{"formula": "TmDyCs2Se4", "sg": "#10", "xc": "r2SCAN+rVV10 shifted to the HSE06 gap", "RI (long-wavelength limit)": 2.29, "electronic dielectric constant": 5.24, "n(589 nm)": 2.43, "birefringence in the long-wavelength limit": 0.065, "birefringence at a wavelength of 589 nm": 0.092, "photon energy at which the direct absorption coefficient reaches 1 μm⁻¹ [eV]": 3.31}
{"formula": "Ba2ZnScB3O9", "sg": "#2", "xc": "r2SCAN meta-GGA", "conduction-band density-of-states effective mass [m0]": 0.70, "effective conduction band density of states (300 K) [cm^-3]": 1.5e+19, "energy separation between the two lowest conduction bands [eV]": 0.36, "hole eff. mass [m0]": 13, "density-of-states mass md* for holes [m0]": 14, "NV (300 K) [cm^-3]": 1.3e+21}